Simulation summary

TlK₂PO₄ (space group Imm2) | mTASK (remark: doubtful) | conduction-band effective mass 1.26 m₀
KCa2InCl6 (space group R3) | TASK | conduction-band effective mass 0.91 m₀